Simulation summary

crystal, symmetry, system, method, remark, "E − E(Pm order, 33% unlike pairs) [meV per atom]"
ordered GeS₀.₂₅Se₀.₂₅Te₀.₅, Cm, -, DFT-LDA, doubtful: it includes the strain energy of another functional's geometry, 3.621
ordered Cd₀.₆₂₅Hg₀.₃₇₅Te, Pm, Pm atomic arrangement with 50% mixed pairs, PET-OMat-S (machine-learned potential), -, 0.875